DFT results

Within LDA, trigonal B8As7P [P3m1] (remark: doubtful: it includes the strain energy of another functional's geometry) is found to have an energy of mixing from BP and BAs in the P63mc structure of 5.645 meV/atom.
hexagonal B4AsP3 [P6_3mc] was studied in HSE06 (remark: doubtful: it includes the strain energy of another functional's geometry), where its energy of mixing from BP and BAs in the P63mc structure equals 6.999 meV/atom.